First-principles data

compound; space group; method; remark; highest zone-center phonon frequency [cm⁻¹]
Rb5CuSe3; P-62m; PET-OMat-S (machine-learned potential); without LO-TO splitting; 160